DFT results

Compound	Space group	System	Theory	Remark	Surface energy [J/m²]
(100) Ca2 Cl2 Cu1 O2 surface	I4/mmm	film thickness 3.8 Å	r2SCAN	doubtful: it includes the strain energy of another functional's geometry	0.68
(101) In1 Te1 surface	I4/mcm	film thickness 8.1 Å	SevenNet-l3i5 (machine-learned potential)	-	0.27